1. WMoS<sub>4</sub> (space group P-6m2), -1% equibiaxial strain in (0001): PBE+D3(BJ) lowest optical phonon at the zone centre (negative if imaginary) 34.15 cm⁻¹